r2SCAN+U+rVV10 predicts that RbMgCrCl$_6$ in P312 has a hole effective mass in the ab plane of 7.4 m0 and a c-axis hole effective mass of 12 m0.
r2SCAN+rVV10 predicts that C$_3$H$_9$Cl$_2$CuNO$_2$ in P2$_1$/c has a c-axis hole effective mass of 1.6 m0.
r2SCAN+rVV10 gives ZnF$_6$ in P$\bar{1}$ a hole effective mass along a of 1.1 m0.
DFT-r2SCAN gives TbBi$_2$O$_4$Cl in P4/mmm a hole effective mass in the ab plane of 0.97 m0 and a c-axis hole effective mass of 1.4 m0.
DFT-r2SCAN gives ZnF$_2$ in P4$_2$/nmc a hole effective mass in the ab plane of 2.0 m0 and a c-axis hole effective mass of 7.7 m0.
DFT-r2SCAN gives Er-211 (BaEr$_2$CuO$_5$) a hole effective mass along a of 10 m0, a hole effective mass along the b axis of 17 m0 and a c-axis hole effective mass of 31 m0.
r2SCAN+rVV10 gives GdInPo$_2$ in R$\bar{3}$m a hole effective mass in the ab plane of 0.28 m0 and a c-axis hole effective mass of 0.14 m0.
r2SCAN+rVV10 predicts that FrGdMnSe$_3$ in Cmcm has a hole effective mass along a of 3.3 m0, a hole effective mass along the b axis of 3.6 m0 and a c-axis hole effective mass of 4.8 m0.
r2SCAN+rVV10 predicts that C$_{10}$H$_{14}$O$_2$ in P2$_1$ has a hole effective mass along the b axis of 11 m0.
DFT-r2SCAN gives KTb(SeO$_4$)$_2$ in P$\bar{3}$ a hole effective mass in the ab plane of 11 m0 and a c-axis hole effective mass of 10 m0.
DFT-r2SCAN gives K$_2$Tl$_2$ZnF$_6$ in C2/m a hole mass 7° off the bc-plane normal of 1.6 m0, a hole effective mass along the b axis of 2.1 m0 and a hole effective mass m$_h$* at 7° from [001] of 10 m0.
r2SCAN+rVV10 gives C$_{14}$H$_{12}$BBrN$_2$O$_2$ in C2/m a c-axis hole effective mass of 1.7 m0.
r2SCAN+rVV10 predicts that GePH in Cmc21 has a c-axis hole effective mass of 0.42 m0, a hole effective mass along the b axis of 1.0 m0 and a hole effective mass along a of 2.6 m0.
r2SCAN+U+rVV10 predicts that Bi$_2$NiF$_8$ in C2/m has a hole effective mass along the b axis of 2.8 m0, a m*$_h$ (21° off [101]) of 16 m0 and a m*$_h$ (23° off [10$\bar{1}$]) of 25 m0.
r2SCAN+U predicts that BiNiB$_3$O$_7$ in Aem2 has a c-axis hole effective mass of 5.6 m0, a hole effective mass along a of 6.4 m0 and a hole effective mass along the b axis of 14 m0.
r2SCAN+U gives Ca$_2$MgMn$_2$O$_8$·2H$_2$O in P$\bar{1}$ a hole mass 20° off the bc-plane normal of 11 m0, an effective hole mass along a direction 14 degrees from the crystallographic b axis of 17 m0 and a hole effective mass at 12° from the c* axis of 41 m0.
DFT-r2SCAN gives Na$_3$BiO$_4$ in P2/c a m$_h$* along [101] of 2.0 m0, a hole effective mass along the b axis of 33 m0 and a m*$_h$ (2° off [10$\bar{1}$]) of 47 m0.
r2SCAN+rVV10 predicts that C$_{14}$H$_8$ClCuN$_5$O$_4$ in Cc has a c-axis hole effective mass of 10 m0.
r2SCAN+rVV10 gives AgAlSe$_2$ in P$\bar{4}$m2 a hole effective mass in the ab plane of 1.1 m0 and a c-axis hole effective mass of 1.0 m0.
r2SCAN+rVV10 predicts that BaZnOTe in P63mc has a hole effective mass in the ab plane of 0.55 m0 and a c-axis hole effective mass of 3.8 m0.
r2SCAN+rVV10 gives TlCuOsCl6 in C2 a m*$_h$ (19° off [101]) of 2.5 m0, a m*$_h$ (14° off [10$\bar{1}$]) of 2.9 m0 and a hole effective mass along the b axis of 7.0 m0.
r2SCAN+U predicts that MgMn$_2$(PO$_4$)$_2$F$_2$ in P1 has a hole effective mass at 19° from the normal to the ac plane of 2.4 m0, a m*$_h$ (11° off [101]) of 9.3 m0 and a m*$_h$ (8° off [1$\bar{1}$$\bar{1}$]) of 16 m0.
DFT-r2SCAN predicts that CsLiThF6 in P312 has a hole effective mass in the ab plane of 4.5 m0 and a c-axis hole effective mass of 15 m0.
DFT-r2SCAN predicts that wurtz-kesterite Li$_2$ZnSnS$_4$ has a hole effective mass along the b axis of 0.88 m0, a hole effective mass m$_h$* at 3° from [100] of 1.8 m0 and a hole effective mass at 3° from the c* axis of 2.1 m0.